DFT results

Task: estimate the r2SCAN+rVV10 result for a Mo atom (in a molecule with no bond to the surface; bonded to 12 C) of intact adsorbed Mo(C6H6)2 on a-Al2O3 with OH coverage of 7.2 nm⁻² (coverage 0.90 × 10¹⁴ cm⁻²) (remark: one small patch, and a learned potential made the glass; the surface is metastable, as it has a lower form).
Answer: shortest bond length Mo-C 2.26 Å, longest bond length Mo-C 2.30 Å and height above the adsorbate-free surface's top heavy atom 1.8 Å